{"compound": "bismuth aluminum oxide (BiAlO3)", "space_group": "R3m", "method": "DFT (r2SCAN)", "enthalpy of formation [eV/atom]": -2.31}
{"compound": "Y2InGa2Sb5", "space_group": "I4mm", "method": "DFT (r2SCAN)", "enthalpy of formation [eV/atom]": -0.44}
{"compound": "intermetallic WMg6", "space_group": "Fm-3m", "method": "hybrid DFT (HSE06)", "enthalpy of formation [eV/atom]": 0.36}
{"compound": "sodium magnesium copper fluoride (Na2MgCuF6)", "space_group": "R3", "method": "DFT (r2SCAN)", "enthalpy of formation [eV/atom]": -2.86}
{"compound": "intermetallic MnPd5", "space_group": "Amm2", "method": "PET-OMat-S (machine-learned potential)", "enthalpy of formation [eV/atom]": -0.14}
{"compound": "palladium silver fluoride (PdAgF4)", "space_group": "C2/m", "method": "DFT (PBEsol)", "enthalpy of formation [eV/atom]": -1.14}
{"compound": "intermetallic HfAg3", "space_group": "P4/nmm", "method": "hybrid DFT (HSE06)", "remark": "doubtful: it includes the strain energy of another functional's geometry", "enthalpy of formation [eV/atom]": -0.02}
{"compound": "Ti3Au5", "space_group": "P4/mmm", "method": "BEEF-vdW", "enthalpy of formation [eV/atom]": -0.33}